DFT results

formula; space group; system; theory; volume [Å³ per atom]
YZnIn; Imma, #74; uniaxial [010] strain of -3%; revPBE; 22.6